r²SCAN gives orthorhombic Cu₂GeSe₃ (Imm2) a net moment of 0.00 μB/atom. PBE predicts that Li3Te (Fm-3m) has a net moment of 0.00 μB/atom. r²SCAN gives Li₂Na (P6₃/mmc) a net moment of 0.00 μB/atom. PBE predicts that LaAsO₃ (P2₁/m) has a net moment of 0.00 μB/atom. r2SCAN+U predicts that FeRbF₆ (R3̄) has a net moment of 0.00 μB/atom. r2SCAN+U gives MnKO₂ (P2₁/m) a net moment of 0.00 μB/atom. HSE06 gives CuFeO(AsO4) (C2/c) a net moment of 0.00 μB/atom. r²SCAN predicts that Fe₂TlS₃ (P2₁/m) has a net moment of 0.00 μB/atom. r2SCAN+rVV10 predicts that Cd₂SrSb₂ (P3̄m1) has a net moment of 0.00 μB/atom. r²SCAN gives L12 Pd₃Mn (Pm3̄m) (remark: the magnetic order is undecided) a net moment of 0.00 μB/atom. r²SCAN gives Li2TiGeO5 (Aem2) a net moment of 0.00 μB/atom. r²SCAN gives Lu2Ru3Zn3 (R-3m) a net moment of 0.00 μB/atom. r²SCAN gives RuFe₂V (P4mm) a net moment of 1.21 μB/atom. r²SCAN predicts that InNaRb₂P₂ (Ibam) has a net moment of 0.00 μB/atom. r²SCAN predicts that MoFeRa₂O₆ (Fm3̄m) has a net moment of 0.40 μB/atom. r2SCAN+rVV10 predicts that La₂BrCl₂ (C2/m) has a net moment of 0.00 μB/atom. r2SCAN+rVV10 gives NiSO₃·5H₂O (P1) (remark: the magnetic order is undecided) a net moment of 0.10 μB/atom. r2SCAN+U predicts that OsSnCrO₆ (P4₂nm) has a net moment of 0.00 μB/atom. r2SCAN+rVV10 predicts that CdCe₂N₂Se₂ (P4₂/nmc) has a net moment of 0.00 μB/atom. r²SCAN gives Na2FeN2 (Ibam) a net moment of 0.00 μB/atom. r2SCANh gives double perovskite LuBa₂SbO₆ a net moment of 0.00 μB/atom. r2SCAN0 gives elpasolite YNaRb₂F₆ a net moment of 0.00 μB/atom. r2SCAN+rVV10 gives Gd₂PI₂ (P3̄m1) a net moment of 0.00 μB/atom. PBE predicts that WReO6 (Fm-3m) has a net moment of 0.00 μB/atom. r²SCAN gives Pb₃CdBa₅ (P6₃/mcm) a net moment of 0.00 μB/atom. r²SCAN gives Co₃Mn₂ (I4/mmm) a net moment of 2.34 μB/atom. r²SCAN gives BaB₂O₄ (P2₁/c) a net moment of 0.00 μB/atom. PBE predicts that Re₅WTa₄ (R3̄m) has a net moment of 0.00 μB/atom. r2SCAN+U+rVV10 predicts that Mn2O2(SeO3) (P21/m) has a net moment of 0.00 μB/atom. HSEsol gives Cs2Zn3TeS3 (Pna21) a net moment of 0.00 μB/atom. r2SCAN+rVV10 gives Fe₃Rb₂Te₄ (P2) a net moment of 0.00 μB/atom. PBE predicts that Co₂O₅P (I4₁/amd) has a net moment of 0.00 μB/atom.